DFT results

orthorhombic Na4SeSO8 in F222, No. 22 by GGA-PBE -> energy of mixing from Na2SO4 and Na2SeO4 in the Fddd structure 4.602 meV/atom